Computed values

formula  functional  energy relative to the Fmm2 phase [meV/atom]
wurtzite boron nitride  GFN1-xTB (tight binding)  -92.73